Computed values

PET-MAD-S 1.6 (machine-learned potential) run on tetragonal PbMg₄SeTe₄ [I4/mmm, no. 139] (remark: without LO-TO splitting) finished: highest optical phonon frequency at Γ = 208 cm⁻¹
DFT-HSE06 run on triclinic CsSnGaF₆ [P1, no. 1], -2.4% uniaxial strain along [001] (remark: doubtful: this method may have relaxed the cell to another structure than the given one; without LO-TO splitting) finished: highest optical phonon frequency at Γ = 569 cm⁻¹